Computed values

At the PBEsol+D3(BJ) level, Cd3ZnS4 in P-43m shows a Hill shear modulus of 19.85 GPa, a modulus of elasticity (Hill average) of 54.47 GPa, a C11 of 85.64 GPa, a C12 of 63.35 GPa and a C44 of 29.21 GPa.

At the DFT-PBEsol level, NaInClBr in No. 99 shows an average volume per atom of 25 Å³ per atom.

According to PBE+D3(BJ), Ag3PbP7 in No. 11 has a calculated band-gap energy of 0.6 eV.

According to PET-OMat-S (machine-learned potential), PbZnSSe in No. 25 (remark: without LO-TO splitting) has a maximum zone-center phonon frequency (no LO-TO splitting) of 306 cm^-1.

At the LAK level, a sheet of Pb2SSe (remark: doubtful: the k-points may have missed a band edge, or a crossing of bands) shows a calculated minimum direct energy gap of 1.535 eV.

According to HSE06@PBE, AlTaO4 in No. 4 has a calculated band-gap energy of 4.8 eV.

According to rev-vdW-DF2, WZrS3Se in No. 156 (at 2 GPa) has an electronic density of states near the Fermi level (within about 0.2 eV) of 0.284 states/eV per atom.

At the PET-OMat-S (machine-learned potential) level, Sr2TiRuO6 in P4/mmm shows an average volume per atom of 12 Å³ per atom.

At the DFT (r2SCAN) level, NaAg3I4 in No. 215 (+1.5% biaxial strain in the (001) plane) shows a hole eff. mass (directional harmonic avg.) of 0.634 mₑ.

According to GFN1-xTB (tight binding), TiO2 in No. 152 (+0.5% uniaxial strain along [0001]) has a CBM effective mass of 2.04 mₑ. In experiments on unstrained TiO2 (anatase, I41/amd), the electron mass is 1 m_e (approximate).

According to GW (G0W0 from PBE), ordered WS1.5Se0.5 in No. 11 has a calculated minimum direct energy gap of 1.887 eV.

According to DFT-PBEsol, InGaAlP3 in No. 156 (+2% biaxial strain in the (10-10) plane) has a strain energy per atom of 8.056 meV per atom and a mean in-plane normal stress in the tension-positive convention of 2.939 GPa.

At the r²SCAN+D3(BJ) level, HfPtS2Se2 in No. 156 (+1% uniaxial strain along [1-100]) shows a unit-cell parameter a of 3.672 Å, a lattice parameter c of 23.16 Å, a ρ of 7.359 g/cm3, a mean NN distance of 2.508 Å, a shortest bond length from S to its first coordination sphere of 2.424 Å and a maximum first-shell bond length around sulfur of 2.541 Å.

According to PET-OMat-S (machine-learned potential), Mn2AgZn in No. 123 (remark: not the ground state) has a ΔHf of 0.2 eV per atom.

According to DFT-PBEsol, ordered In0.5Sc0.5N in No. 156 (remark: without LO-TO splitting) has a maximum zone-center phonon frequency (no LO-TO splitting) of 561 cm^-1.

At the DFT (LDA) level, a two-dimensional structure of SnSeS (+1.5% biaxial strain in its plane) shows a mean NN distance of 2.614 Å, a thickness d from the bottommost to the topmost atom of 3.176 Å, a shortest bond length from Se to its first coordination sphere of 2.684 Å and a maximum first-shell bond length around selenium of 2.687 Å.